Computed values

clean InN(0001)-(2×2) surface with In adatoms, reaction GeH4(g) → GeH3* + H* (dissociative adsorption; GeH3 goes to the In rest atom and H to the In adatom) at an adatom and the nearest rest atom (bare In and bare In), 1.30 nm² surface cell
functional: r2SCAN+rVV10
remark: its electronic state is in doubt; the path was followed in a higher electronic state
interatomic distance of the newly created Ge-In bond in the reaction product: 2.62 Å
interatomic distance of the newly created H-In bond in the reaction product: 2.04 Å